r²SCAN run on Ge6S5Te [C2/m] finished: formation energy = -0.11 eV per atom
r²SCAN+SOC run on CsGeF3 [R3c] finished: formation energy = -2.63 eV per atom